Crystal & Symmetry & Functional & Result \\
\hline
Nb2CrPt9 & P4/mmm & r2SCAN & sizes of spin moments (with spin-orbit coupling, Cr) 3.55 μB; net spin moment (with spin-orbit coupling) 4.24 μB per formula unit \\
Li2Cu2IrO6 & C2/m & r2SCAN+U & sizes of spin moments (with spin-orbit coupling, Cu) 0.65 μB; sizes of spin moments (with spin-orbit coupling, Ir) 0.99 μB \\
Rb3NaNp2Se6 & C2/m & r2SCAN+rVV10 & sizes of spin moments (with spin-orbit coupling, Np) 2.89 μB \\
Ba4Mn3AmO12 & R-3m & r2SCAN+U & sizes of spin moments (with spin-orbit coupling, Mn) 2.58 μB; sizes of spin moments (with spin-orbit coupling, Am) 4.24 μB \\
Sr2MnPt2 & Immm & r2SCAN & sizes of spin moments (with spin-orbit coupling, Mn) 4.11 μB \\
L21 UNi2In & - & r2SCAN & sizes of spin moments (with spin-orbit coupling, U) 1.69 μB \\
K2AuO2 & I4/mmm & r2SCAN & sizes of spin moments (with spin-orbit coupling, Au) 0.24 μB; sizes of spin moments (with spin-orbit coupling, O) 0.32 μB \\
Rb3PbMn2F9 & P-3m1 & r2SCAN+U & sizes of spin moments (with spin-orbit coupling, Mn) 4.23 μB \\
Mn2IrPt5 & Pbam & r2SCAN & sizes of spin moments (with spin-orbit coupling, Mn) 3.96 μB; net spin moment (with spin-orbit coupling) 8.39 μB per formula unit \\
CuCrHfS4 & P2/m & r2SCAN & sizes of spin moments (with spin-orbit coupling, Cr) 2.74 μB \\
Y12Co6Pb & Im-3 & r2SCAN & sizes of spin moments (with spin-orbit coupling, Co) 0.96 μB; net spin moment (with spin-orbit coupling) 0.52 μB per formula unit \\
Rb2TlNi2F7 & I4/mmm & r2SCAN+U & sizes of spin moments (with spin-orbit coupling, Ni) 1.74 μB \\